Computed values

Compound	Space group	Case	Theory	Remark	Principal ⁹¹Zr hyperfine value (smallest in size) [MHz]	Principal ⁹¹Zr hyperfine value (middle in size) [MHz]	Principal ⁹¹Zr hyperfine value (largest in size) [MHz]
monoclinic ZrO2	P21/c	N on O's site, charge +2, spin 1/2, on the O site with 3 Zr at a mean 2.09 Å, about C1 symmetry, nucleus: Zr with 7 O at 2.03 to 2.29 Å, 3.12 Å from the atom with the most spin	HSE06 hybrid DFT	the isotropic part is numerically unsure by about 3 MHz; the isotropic part lacks core polarization	-14.7	-15.2	-23.9